Calculated properties

We ran PBEsol on Ti₃PtC₂ [#194] and found that its density of states N(E) averaged over approximately E_F ± 0.4 eV is 0.544 states/eV per atom.